compound, space group, case, theory, remark, result
Ga-substituted wurtzite Al0.75Sc0.25N (8.33% cation-site substitution), -, "(0001) film at -1% biaxial strain, one quasi-random Al32Sc12Ga4N48 cell", r²SCAN+rVV10, -, "cell volume per cation 22.38 Å3; c-to-a ratio 1.590; mean dimensionless internal parameter, u 0.3852; (σ_xx + σ_yy)/2 with z along the plane normal, tensile positive -3.6 GPa"
gas-phase reaction InCp + NH3 → In(NH2) + CpH, -, -, PBE0-D3(BJ), -, imaginary frequency of the transition state (absolute value) 511 cm-1; TS N-H bond distance (cleaving bond) 1.584 angstrom; TS In-C bond distance (cleaving bond) 3.612 angstrom; TS C-H bond distance (bond being made) 1.236 angstrom; TS In-N bond distance (bond being made) 2.193 angstrom
"Si0.5Ge0.5(100) surface with OH on the Si atom and H on the Ge atom of every dimer, on alternating sides of the dimer row", -, "etch step (*Ge)2(*GeH)Si(OH) + HCl(g) → (*Ge)2(*GeH)SiCl + H2O(g) (HCl replacing OH), at the Si that starts bonded to O at 1.66, Ge at 2.39, Ge at 2.39 and Ge at 2.46 Å, whose 1.66 Å bond breaks, 1.22 nm² cell", r²SCAN+rVV10, one random arrangement of the alloy, "μ_⊥(TS) − μ_⊥(initial surface) per cell, positive toward the vacuum -0.11 e Å; charge q on the reacting Si at the TS geometry by Hirshfeld partitioning 0.16 e; charge q on the reacting O at the TS geometry by Hirshfeld partitioning -0.14 e; charge q on the reacting Cl at the TS geometry by Hirshfeld partitioning -0.23 e; charge q on the reacting H at the TS geometry by Hirshfeld partitioning 0.15 e; Δμ per cell along the outward normal (final minus initial surface, any gaseous product removed) -0.12 e Å"
the reaction NH* → H* + N* on Rh(211), -, -, rev-vdW-DF2, this method missed its lab check, "forward barrier E_a,fwd, referenced to the adsorbed reactant 1.06 eV"
amorphous InGaZnO_x (In/Ga/Zn molar ratio 1/2/1), -, "O atom (bonded to 2 In and 1 Ga; 3.90 Å from the defect) at interstitial H (charge -1; as a hydroxyl; nearest metals Ga at 2.3 Å, Zn at 2.3 Å, In at 2.6 Å, Ga at 2.8 Å and Ga at 3.0 Å)", LAK on r²SCAN geometries, "such values missed their lab check; a learned potential made the glass; it may ionize in a larger cell; metals trap two of the electrons, and in HSE06 such forms are almost never as stable as charge +1", ¹⁷O QCC (C_Q) 4.47 MHz
amorphous InGaZnO4, -, "Zn atom (bonded to 4 O; 3.00 Å from the defect) at an O vacancy holding one H (charge +1; as H on metal; the missing O was bonded to 3 In; nearest metals In at 2.0 Å, In at 2.1 Å, In at 2.3 Å, Zn at 3.1 Å and In at 3.1 Å)", HSE06 on r²SCAN geometries, such values missed their lab check; a learned potential made the glass, nuclear quadrupole coupling constant C_Q of ⁶⁷Zn 27.8 MHz
"C adatom on hcp Ru(10-10), one per simulation cell", -, "cut with its top layer 0.78 Å above the next, 92 Å² surface cell", r²SCAN + Boltzmann transport, this method missed its lab check, "1 - p (0 for a specular surface) 0.701; direction-averaged (ρ − ρ_bulk)·d per surface of a thick film 4.74 μΩ cm nm; excess resistivity × film thickness per surface, thick-film limit, for current flow along [1-210] 5.88 μΩ cm nm; excess resistivity × film thickness per surface, thick-film limit, for current flow along [0001] 3.59 μΩ cm nm; defect cross-section for diffuse scattering 22.8 Å²; defect-induced increase in the resistivity-thickness product, scaled to a defect density of 1 nm⁻² 1.54 μΩ cm nm"
silicon-I, -, "substitutional cobalt impurity (Co_{Si}), neutral, 1 unpaired electron, 1e20 defects/cm³", PBEsol (partly with r²SCAN force constants) + T-matrix and Boltzmann transport, "the same calculation in r2SCAN missed its lab check; leaves out scattering by the defect's spin or reorientation; rough, as its electronic state depends on the k-points", lattice thermal conductivity reduction at 300 K 69 %; extra thermal resistivity at T = 300 K 17 m K/kW
a-InZnO (In:Zn = 1:1), -, "In atom (neighbours O at 2.11, 2.11, 2.18 and 2.20 Å; H at 1.86 Å; nearest metal Zn at 3.03 Å; 1.86 Å from the defect) at an O vacancy holding one H (charge +1; as H on metal; the missing O was bonded to 2 In and 1 Zn; nearest metals Zn at 1.9 Å, In at 1.9 Å, In at 2.1 Å, Zn at 3.4 Å and Zn at 3.5 Å)", r²SCAN ΔSCF, "not checked against measurements; a learned potential made the glass; without the cell's charged background, about 0.2 eV higher per unit of positive charge", In 3d BE shift vs. mean In BE of the defect-free film 0.34 eV
wurtzite zinc oxide, "P63mc, hexagonal", "defect pair of oxygen-site nitrogen and zinc-site aluminum (N_{O}–Al_{Zn}), charge 0, Cs symmetry, atom: the defect's N, with 1 Al and 3 Zn as neighbours", DFT-r2SCAN, -, maximum eigenvalue of the atom's 3×3 on-site Hessian block (all other atoms frozen) 26.0 eV/Å²; intermediate principal value of the onsite force-constant tensor Φ_ii (all other atoms clamped) 16.6 eV/Å²; minimum principal value of the onsite force-constant tensor Φ_ii (all other atoms clamped) 15.8 eV/Å²
V_O defect in the interface region of Si4O5N2 on Si(001), -, "4.7 Å into the amorphous Si4O5N2 from interface 1, total charge 0, reaction: among the atoms of Si-Si + H2, a step that breaks H-H and forms Si-H and Si-H", HISS + transition-state theory with a kT/h prefactor, one path at one site in one model; a more direct path may be much lower; may include a change elsewhere in the stack; not checked against measurements, log10 of the ZPE-corrected forward rate constant in s⁻¹ at 125 °C -2.0; log10 of the ZPE-corrected forward rate constant in s⁻¹ at 400 °C 4.3; zero-point-corrected log10 of the reverse reaction rate in s⁻¹ at 125 °C -39.2; zero-point-corrected log10 of the reverse reaction rate in s⁻¹ at 400 °C -17.7
N in place of one Ni atom 5.0 Å below the Ni/Si-terminated NiSi(010) surface, -, "axes b < a < c, N relaxes off the site", RPBE on rescaled rev-vdW-DF2 geometries, the same calculation in rev-vdW-DF2 missed its lab check on pure metals, "substitution energy of N for Ni (N referenced to gas-phase NH3 minus 3/2 H2, Ni to ferromagnetic bulk Ni) 3.23 eV"
Ti(NH)Br2* on N/Ti-terminated TiN(100), -, -, rev-vdW-DF2, -, adsorbate net charge from Bader charge analysis -0.49 e; work function shift on adsorption at 1 adsorbate per 1.07 nm² 0.66 eV; highest harmonic vibrational frequency of the adsorbate 3417 cm-1
Cu(100) with a terrace Br coverage of 1.0 nm⁻², -, "etch step *CuBr + *Br → CuBr2(g) (the Cu is an adatom, and takes Br from the terrace), 1.01 nm² cell", RPBE//r²SCAN+rVV10, not checked against measurements; the open-shell product is less sure, energy change of reaction through to fully separated products 2.13 eV; reaction energy of the product desorption step 2.03 eV
the gas-phase dissociation SnH3(iPr)⁻ → SnH2(iPr)⁻ + H, -, -, ωB97M-V//ωB97X-D3(BJ), not checked against measurements; the ion is at best metastable, E_diss at 0 K 0.88 eV
zinc-blende gallium arsenide, -, "defect pair of hydrogen in an interstitial position and an arsenic-site vacancy (H_{i}–V_{As}), charge -1, spin 1/2, about C1 symmetry, nucleus: Ga with 3 As at 2.49 to 2.67 Å, 1 Ga at 2.73 Å and 1 H at 2.77 Å, 3.62 Å from the atom with the most spin", PBEsol on HSE06 geometries, "this charge is never the stable one; rough, as it's sensitive to the k-mesh; the isotropic part lacks core polarization", ⁶⁹Ga isotropic hyperfine coupling 419 MHz; ⁶⁹Ga anisotropic hyperfine parameter b (A∥ = a + 2b) 4.35 MHz
gas-phase dissociative electron attachment e⁻ + InMe(OAc) → InMe⁻ + OAc, -, -, CCSD(T)//ωB97X-D3(BJ), not checked against measurements, thermochemical threshold at 0 K 2.78 eV
pair of neutral Ge and Pt atoms in vacuum, -, lowest electronic state found, scalar-relativistic r²SCAN, -, HOMO eigenvalue at an interatomic distance of 0.35 Å -4.06 eV; HOMO eigenvalue at an interatomic distance of 0.4 Å -3.90 eV; HOMO eigenvalue at an interatomic distance of 0.45 Å -4.49 eV; HOMO eigenvalue at an interatomic distance of 0.5 Å -4.24 eV; HOMO eigenvalue at an interatomic distance of 0.6 Å -4.11 eV; HOMO eigenvalue at an interatomic distance of 0.7 Å -4.43 eV
"AlN(0001), with NH2 on three in four of the top Al atoms and NH3 on the rest", -, "reaction N-H* + MoOCl4 → N-MoOCl3* + HCl, 1.00 nm² cell", HSE06-D3(BJ)//r²SCAN+rVV10, not checked against measurements; other bonds change too; the adsorbed by-product has given its proton to another atom; the polar slab has an unscreened field, "reaction energy from the separated reactants to the adsorbed products -1.63 eV; byproduct desorption energy, E_des 0.57 eV"
near-interface O vacancy with incorporated F in the Al2O3/Si(001) stack, -, "0.2 Å into the amorphous Al2O3 from interface 1, the upper (001) face of Si against Al2O3", HISS, one site in one model; the same calculation in HSE06 missed its lab check, +1/-1 CTL with respect to the VBM of Si 0.97 eV
O-site N dopant in amorphous InGaZnO (In/Ga/Zn = 1/3/2), -, "at an O site originally bonded to Ga at 1.84 Å, Zn at 1.89 Å, In at 2.16 Å, Fermi level at the conduction band minimum, against ½N2 and ½O2", HSE06 (relaxed in HSE06), "a learned potential made the glass; not checked against measurements, and a related check on crystals missed; one site in one model; may include the glass's own relaxation", "defect formation energy, q = +1 5.92 eV; defect formation energy, q = 0 4.46 eV; defect formation energy, q = -1 3.68 eV"
trigonal yttrium oxyfluoride, -, fluorine-site sulfur (S_{F}), DFT-HSE06, a further charge may be stable; not checked against measurements, "maximum stable charge state, q_max 5 e; minimum stable charge q_min -1 e"
"wz-Al0.75Sc0.25N with Hf and compensating vacancies on 6.25% and 2.08% of the cation lattice sites, respectively", -, "(0001) film at -3% biaxial strain, one quasi-random Al32Sc12Hf3N48 cell", DFT-r2SCAN, not checked against measurements, "low-frequency dielectric constant for E ⊥ c, clamped cell 9.28; ε_∥(0) for E ∥ c at fixed strain 13.07"
gaseous AsI, -, name: arsenic monoiodide, binary-encounter-Bethe (BEB) theory on Hartree-Fock orbitals with an ωB97M-V threshold, not checked against measurements, ionization rate constant K_iz for Maxwellian electrons at T_e = 2 eV 7.2e-16 m³/s; ionization rate constant K_iz for Maxwellian electrons at T_e = 3 eV 4.5e-15 m³/s; ionization rate constant K_iz for Maxwellian electrons at T_e = 5 eV 2.3e-14 m³/s; ionization rate constant K_iz for Maxwellian electrons at T_e = 10 eV 9.3e-14 m³/s